RuAl8 (I4/mmm) | r²SCAN+SOC | density of states within about 0.2 eV of the Fermi energy 0.406 states/eV per atom
Ba8Ca (I4/mmm, tetragonal), (100) surface, slab thickness = 6.4 Å | r2SCAN | density of states within about 0.2 eV of the Fermi energy 2.173 states/eV per atom
Hf3Ti2N5 (I4/mmm), (001) surface, 11.0 Å film | r²SCAN+SOC | density of states within about 0.2 eV of the Fermi energy 0.430 states/eV per atom
Co3Si (Pmmn), (100) surface, 7.9 Å film | PBEsol | density of states within about 0.2 eV of the Fermi energy 1.176 states/eV per atom | spin polarisation near the Fermi level -56.09 % | maximum atom-resolved spin moment 1.341 μ_B